Computed values

CH3CH2CH2 adsorbed on Si/Ti-terminated C54-TiSi2(131) (axes a < b < c) by RPBE//rev-vdW-DF2 (remark: the same calculation in rev-vdW-DF2 missed its lab check) → ΔE_form (ref. CH4(g) and H2(g)) 2.20 eV
IGZO (space group P2/m), Ga monovacancy, Ga and Zn ordered in rows, charge 0, spin 1/2, about C1 symmetry, nucleus: O with 1 O at 1.32 Å and 2 Zn at 2.11 to 2.15 Å, 1.32 Å from the atom with the most spin by HSE06 (remark: the state is in doubt) → ¹⁷O principal hyperfine coupling constant (smallest in magnitude) 24.7 MHz, ¹⁷O principal hyperfine coupling constant (middle by magnitude) 28.6 MHz, ¹⁷O HFC principal value Aii (greatest in magnitude) -190 MHz, A_iso^core(¹⁷O) 59.3 MHz
gold (space group Fm-3m), Fe substitutional by PBEsol → local magnetic moment on the solute atom 3.1 μB, defect-induced magnetic moment change ΔM 3.1 μB
gas-phase reaction MgH2 → MgH + H by PBE0-D3(BJ) (remark: not checked against measurements) → BDE at 298 K 275.4 kJ/mol, entropy of reaction, ΔS_rxn (T = 298 K, P = 1 bar) 113 J/(mol K)